First-principles data

formula  space group  case  functional  result
TaIrSi2  Pmn21, no. 31  -  DFT (PBE)  d_max from Si to its first coordination shell 2.787 Å
PbSiGe2  Pmm2, no. 25  -0.8% [100] uniaxial strain  DFT (PBEsol)  d_max from Si to its first coordination shell 2.636 Å; mean ε_trans 0.213 %
ordered Ge0.75Si0.25O2  C2, no. 5  biaxially strained by -0.8% in the (010) plane  DFT (PBE)  d_max from Si to its first coordination shell 1.637 Å; relative change in the (010) interplanar spacing 0.355 %
NbZrV2Si4  Pmm2  -  r2SCAN meta-GGA  d_max from Si to its first coordination shell 2.990 Å